m-ZrO2, Ti–vacancy defect pair (TiZr–VO), charge +1, spin 1/2, on the O site with 3 Zr at a mean 2.09 Å, about C1 symmetry, nucleus: Zr with 7 O at 2.07 to 2.31 Å, 3.34 Å from the atom with the most spin
functional: DD-PBE0 on HSE06 geometries
remark: not checked against measurements
CQ(⁹¹Zr): -32.6 MHz